Computed values

LAK ΔSCF on r²SCAN geometries run on amorphous indium gallium zinc oxide with an atomic ratio of In:Ga:Zn = 10:1:1, In atom (neighbours O at 2.09, 2.09, 2.16, 2.18 and 2.28 Å; nearest metal In at 3.36 Å; 2.5 Å from the defect) at an O vacancy (charge +2; the missing O was bonded to 3 In; nearest metals In at 2.3 Å, In at 2.3 Å, In at 2.5 Å, In at 3.1 Å and In at 3.2 Å) (remark: not checked against measurements; a learned potential made the glass; without the cell's charged background, about 0.2 eV higher per unit of positive charge) finished: ΔE_B(In 3d) with respect to the pristine-film In average = 0.45 eV
PBEsol ΔSCF on r²SCAN geometries run on bixbyite In2O3 (Ia-3), N on O's site next to a vacancy of O, charge +1, atom: In with 4 O at 2.08 to 2.24 Å and 1 N at 2.10 Å, 2.1 Å from the defect (remark: such values missed their lab check, which had only other elements) finished: In 3d XPS chemical shift vs. the equivalent site in the defect-free crystal = 0.35 eV, In 3d core-level binding energy shift relative to the average over In sites in the perfect crystal = 0.36 eV
HSE06 ΔSCF on r²SCAN geometries run on am-InGaZnO₄, In atom (neighbours O at 2.07, 2.11, 2.14, 2.17 and 2.20 Å; nearest metal Zn at 3.06 Å; 2.31 Å from the defect) at an O vacancy (charge +2; the missing O was bonded to 2 In, 1 Ga and 1 Zn; nearest metals In at 2.3 Å, Zn at 2.4 Å, In at 2.5 Å, Ga at 2.8 Å and Zn at 3.3 Å) (remark: not checked against measurements; a learned potential made the glass; without the cell's charged background, about 0.2 eV higher per unit of positive charge) finished: ΔE_B(In 3d) with respect to the pristine-film In average = 0.56 eV
LAK ΔSCF on r²SCAN geometries run on amorphous indium gallium zinc oxide with an atomic ratio of In:Ga:Zn = 3:1:2, In atom (neighbours O at 2.12, 2.12, 2.14, 2.16 and 2.18 Å; nearest metal Zn at 3.00 Å), quenched sample no. 7, free of defects (remark: not checked against measurements; a learned potential made the glass) finished: ΔE_B(In 3d) with respect to the pristine-film In average = -0.03 eV
HSE06 ΔSCF on r²SCAN geometries run on amorphous indium gallium zinc oxide with an atomic ratio of In:Ga:Zn = 2:2:1, In atom (neighbours O at 2.04, 2.11, 2.14, 2.14 and 2.33 Å; nearest metal Ga at 2.90 Å), quenched sample no. 6, free of defects (remark: not checked against measurements; a learned potential made the glass) finished: ΔE_B(In 3d) with respect to the pristine-film In average = -0.01 eV
HSE06 ΔSCF on r²SCAN geometries run on amorphous indium gallium zinc oxide with an atomic ratio of In:Ga:Zn = 4:2:3, In atom (with a share of the trapped electrons; neighbours O at 2.13, 2.14, 2.14 and 2.32 Å; nearest metal Ga at 2.61 Å; 4.18 Å from the defect) at interstitial H (charge -1; as a hydroxyl; nearest metals Zn at 2.3 Å, Ga at 2.3 Å, Zn at 2.6 Å, Zn at 2.7 Å and In at 2.7 Å) (remark: not checked against measurements; a learned potential made the glass; metals trap two of the electrons, and in HSE06 such forms are almost never as stable as charge +1; without the cell's charged background, about 0.2 eV higher per unit of positive charge) finished: ΔE_B(In 3d) with respect to the pristine-film In average = -0.52 eV
r²SCAN ΔSCF run on amorphous indium gallium zinc oxide with an atomic ratio of In:Ga:Zn = 4:1:1, In atom (neighbours O at 2.06, 2.08, 2.09, 2.23 and 2.24 Å; nearest metal Zn at 3.21 Å; 2.33 Å from the defect) at an O vacancy (charge +2; the missing O was bonded to 2 In, 1 Ga and 1 Zn; nearest metals Ga at 2.3 Å, In at 2.3 Å, In at 2.5 Å, Zn at 2.7 Å and In at 3.6 Å) (remark: not checked against measurements; a learned potential made the glass; includes a lasting rearrangement of the glass; without the cell's charged background, about 0.2 eV higher per unit of positive charge) finished: ΔE_B(In 3d) with respect to the pristine-film In average = 0.04 eV
LAK ΔSCF on r²SCAN geometries run on a-InGaO (In:Ga = 1:1), In atom (neighbours O at 2.10, 2.16, 2.20, 2.22 and 2.57 Å; H at 1.91 Å; nearest metal In at 3.22 Å; 1.91 Å from the defect) at an O vacancy holding one H (charge +1; as H on metal; the missing O was bonded to 4 In; nearest metals In at 2.2 Å, In at 2.3 Å, In at 2.4 Å, In at 2.5 Å and In at 3.7 Å) (remark: not checked against measurements; a learned potential made the glass; without the cell's charged background, about 0.2 eV higher per unit of positive charge) finished: ΔE_B(In 3d) with respect to the pristine-film In average = 0.07 eV
LAK ΔSCF on r²SCAN geometries run on amorphous In-Ga-Zn oxide (In:Ga:Zn = 5:1:3), In atom (neighbours O at 2.11, 2.17, 2.17, 2.20 and 2.32 Å; H at 1.88 Å; nearest metal Ga at 3.11 Å; 1.88 Å from the defect) at interstitial H (charge -1; as H on metal; nearest metals In at 1.9 Å, In at 2.1 Å, Ga at 2.2 Å, Zn at 3.0 Å and Zn at 3.1 Å) (remark: not checked against measurements; a learned potential made the glass; usually not the lowest form at this charge; without the cell's charged background, about 0.2 eV higher per unit of positive charge) finished: ΔE_B(In 3d) with respect to the pristine-film In average = -0.19 eV
r²SCAN ΔSCF run on a-InZnO (In:Zn = 5:1), In atom (neighbours O at 2.03, 2.09, 2.11, 2.26 and 2.28 Å; nearest metal In at 2.99 Å; 2.39 Å from the defect) at interstitial H (charge +1; as a hydroxyl; nearest metals In at 2.4 Å, Zn at 2.5 Å, In at 2.6 Å, Zn at 2.9 Å and In at 3.2 Å) (remark: not checked against measurements; a learned potential made the glass; without the cell's charged background, about 0.2 eV higher per unit of positive charge) finished: ΔE_B(In 3d) with respect to the pristine-film In average = 0.29 eV